Computed values

crystal & symmetry & system & method & remark & result \\
\hline
Cu & - & thin film exposing the (0001) face, ≈14 Å thick, Cu → Ag substitution at the outermost Cu sites & DFT (PBEsol) & - & electronic density of states near the Fermi level (within about 0.2 eV) 0.296 states/eV per atom \\
CoMo(1 0 1) surface & P4/mmm, no. 123 & 17.0 Å slab & DFT (r2SCAN) & - & electronic density of states near the Fermi level (within about 0.2 eV) 0.781 states/eV per atom \\
L12 Fe3Pt & Pm-3m & (111) surface, 6.4 Å film & LDA (VWN) & - & electronic density of states near the Fermi level (within about 0.2 eV) 1.371 states/eV per atom; largest atomic spin magnetic moment 2.731 μ_B \\
MoTaCN(11-20) surface & P-6m2, no. 187 & 10.8 Å slab & DFT (PBE) & - & electronic density of states near the Fermi level (within about 0.2 eV) 0.455 states/eV per atom \\
Mo$_4$Ta(0 1 0) surface & Fmmm, no. 69 & 4.5 Å slab & DFT (LDA) & - & electronic density of states near the Fermi level (within about 0.2 eV) 0.985 states/eV per atom \\
Cu$_4$Ni & - & thin film exposing the (001) face, roughly 11 Å in thickness, a {311} face of the cubic parent, outermost copper substituted with iron & BLYP & - & electronic density of states near the Fermi level (within about 0.2 eV) 0.725 states/eV per atom; spin polarisation in the vicinity of the Fermi level -52.04 %; largest atomic spin magnetic moment 3.043 μ_B \\
GaZnPtBa(11-20) surface & R3m, no. 160 & 8.8 Å slab & DFT (PBEsol) & - & electronic density of states near the Fermi level (within about 0.2 eV) 0.671 states/eV per atom \\
PtCo$_2$Fe$_3$(1 0 0) surface & P2/m, no. 10 & 12.6 Å slab & DFT (PBE) & - & electronic density of states near the Fermi level (within about 0.2 eV) 0.679 states/eV per atom; spin polarisation in the vicinity of the Fermi level -53.50 %; largest atomic spin magnetic moment 2.946 μ_B \\
BiIn & P4/nmm, no. 129 & - & DFT (PBEsol) & doubtful & electronic density of states near the Fermi level (within about 0.2 eV) 0.278 states/eV per atom \\
GaInAsSb & R3m, no. 160 & - & DFT (LDA) & - & electronic density of states near the Fermi level (within about 0.2 eV) 0.109 states/eV per atom \\
B2 AlCo(1 1 0) surface & Pm-3m, no. 221 & 12.1 Å slab & DFT (PBE) & - & electronic density of states near the Fermi level (within about 0.2 eV) 0.537 states/eV per atom \\
WC-type TaC & - & - & DFT (PBE) & - & electronic density of states near the Fermi level (within about 0.2 eV) 0.806 states/eV per atom; Fermi velocity averaged over the Fermi surface 3.749 10⁵ m/s \\